Simulation summary

With r2SCAN+rVV10, we obtain for Pnna GeAsSe(001) on Pca21 ZrO2(100), fit 2 a work of separation W_sep of 0.475 J/m^2, a shortest nearest-neighbour distance across the interface of 2.98 Å and an interface dipole of -0.808 eV.

With r2SCAN+rVV10 with HSE06 band edges, we obtain for I-42m Cu2HgGeS4(001) on F-43m GaAs(110), fit 2 a valence band offset (film relative to the substrate) of -0.265 eV and a conduction band offset (film relative to the substrate) of -0.487 eV.

With r2SCAN+rVV10, we obtain for MgGeAs2(001) (I-42d) on top of AgAlO2(10-10) (P63/mmc) a work of separation W_sep of 1.17 J/m^2, a shortest nearest-neighbour distance across the interface of 1.89 Å and an interface dipole of 0.569 eV.

With r2SCAN+rVV10 with HSE06 band edges, we obtain for the Zr(0001) (P63/mmc)/WS2(0001) (P63/mmc) interface, fit 2 (remark: this method failed a lab check: a barrier's change between two metals on one substrate) an Ec − EF at the interface of 0.599 eV and an EF − Ev at the interface of 0.905 eV.

With r2SCAN with hybrid band edges, we obtain for a-Al0.7Pr0.3O1.5 on GaN (remark: a learned potential made the glass; 4f levels left out) a valence band discontinuity (barrier for holes) of 1.03 eV.

With r2SCAN+rVV10, we obtain for TiN(100) (Fm-3m) on top of InGaO3(11-20) (P63/mmc) a shortest nearest-neighbour distance across the interface of 1.82 Å and an interface dipole of -1.03 eV.

With r2SCAN+rVV10 with HSE06 band edges, we obtain for P42/nmc ZrO2(100) on Ima2 Ca2Al2O5(010) a valence band offset (film relative to the substrate) of -0.493 eV and a conduction band offset (film relative to the substrate) of -0.0890 eV.

Calculations on NiMnSb(100) (F-43m) on top of TeO2(101) (P41212) with r2SCAN+rVV10 (remark: this method failed a lab check: work of separation) yield a work of separation W_sep of 1.46 J/m^2.

With r2SCAN+rVV10, we obtain for a film of Ag(111) on PbF2(110) (fluorite type) an interlayer distance at the interface of 2.79 Å.

Calculations on P4/nmm SnO(001) on Fd-3m Si(110), fit 3 with r2SCAN+rVV10 with HSE06 band edges yield a valence band offset (film relative to the substrate) of 0.278 eV and a conduction band offset (film relative to the substrate) of -0.595 eV.

Calculations on Fm-3m Cu(100) on C2/c Al2Ge2O7(100) with r2SCAN+rVV10 (remark: this method failed a lab check: work of separation) yield a work of separation W_sep of 0.742 J/m^2.

Calculations on LaAlO3(110) (Pm-3m) on top of SrTiO3(110) (Pm-3m) with r2SCAN+rVV10 yield a work of separation W_sep of 3.41 J/m^2, a shortest nearest-neighbour distance across the interface of 1.91 Å and an interface dipole of -0.0463 eV.

With r2SCAN+rVV10, we obtain for LaBi(100) (Fm-3m) on top of InGaO3(10-12) (P63/mmc) a shortest nearest-neighbour distance across the interface of 2.23 Å and an interface dipole of -1.71 eV.

Calculations on the Lu2Sn2O7(110) (Fd-3m)/GeTe(11-20) (R3m) heterointerface with r2SCAN+rVV10 with HSE06 band edges yield a valence band offset (film relative to the substrate) of -4.00 eV and a conduction band offset (film relative to the substrate) of -0.254 eV.

With r2SCAN+rVV10, we obtain for Fm-3m Co2MnGa(110) on F-43m GaAs(110) a shortest nearest-neighbour distance across the interface of 2.28 Å and an interface dipole of 0.492 eV.

With r2SCAN+rVV10, we obtain for Na(100) (Im-3m) on top of Zr3Te(110) (I-4), fit 2 a work of separation W_sep of 1.09 J/m^2, a shortest nearest-neighbour distance across the interface of 3.12 Å and a V_CPD of -0.909 eV.